Simulation summary

When the reaction Al* + 3 F* + 2 Ga(NMe2)3(g) → AlF(NMe2)2(g) + 2 GaF(NMe2)2(g) at the added Al atom (originally bonded to 5 F) on α-AlF3(01-12) with a single AlF3 ad-unit (cell area 1.92 nm²) is calculated with rev-vdW-DF2//r²SCAN+rVV10 (remark: r2SCAN+rVV10 missed its lab check on which materials etch), the overall ΔE per removed atom is 3.38 eV.